Simulation summary

GGA-PBEsol run on carbon (C), nanosheet, uniaxially strained in-plane by +2%, normal to a shortest lattice vector finished: workfunction = 4.37 eV